PBE+D3(BJ) predicts that the NaZnP (100) surface [No. 129] (thickness t = 12.0 Å) has an E_vac − E_CBM of 2.9 eV. DFT-PBEsol predicts that the hexagonal Y2O2S (11-20) surface [No. 164] (thickness t = 3.8 Å) has an E_vac − E_CBM of 2.3 eV.